DFT results

HSE06 on r²SCAN+rVV10 geometries run on Sc_Hf at the 180° domain wall on (100) in polar orthorhombic HfO2 (space group Pca2_1), tetragonal motif maintained across the boundary, polar layers not offset, defect with charge -1 at (0, 0, 0) in the paraelectric parent cell, 51 Å² of boundary per defect, boundary motion via O ions shifting inside their own cation tetrahedra (remark: not checked against measurements; depends on the cell's width) finished: pristine-wall migration barrier for the same area of wall = 0.337 eV